DFT results

orthorhombic Pr₄C₂Cl₅ (space group Immm) by r²SCAN → total moment (4f moments not included) 0.00 μB per formula unit
rhombohedral K₄LaY₃Te₈ (space group R3̄m) by r2SCAN+rVV10 → mean Bader effective charge Q_B of K 0.79 e, mean Bader effective charge Q_B of La 1.75 e, mean Bader effective charge Q_B of Y 1.89 e, mean Bader effective charge Q_B of Te -1.32 e
cubic Ba₂ScRuO₆ (space group Fm3̄m) by r²SCAN → ⟨V_Bader⟩(Ba) 21.1 Å3, ⟨V_Bader⟩(Sc) 8.2 Å3, ⟨V_Bader⟩(Ru) 9.7 Å3, ⟨V_Bader⟩(O) 12.4 Å3
monoclinic Ca₂Mg₃Cu₂ (space group C2/m) by r²SCAN → stiffness coefficient c44 41.8 GPa, stiffness coefficient c55 19.1 GPa, stiffness coefficient c66 27.5 GPa, stiffness coefficient c15 -0.5 GPa, stiffness coefficient c25 2.6 GPa, stiffness coefficient c35 3.3 GPa